{"compound": "MgPt2Au", "space_group": "P4/mmm", "method": "DFT-r2SCAN", "bulk resistivity times mean free path along the axis where the product is largest [×10⁻¹⁶ Ω m²]": 10.7}
{"compound": "TiTaSnC", "space_group": "P-6m2", "method": "DFT-r2SCAN", "bulk resistivity times mean free path along the axis where the product is largest [×10⁻¹⁶ Ω m²]": 31.7}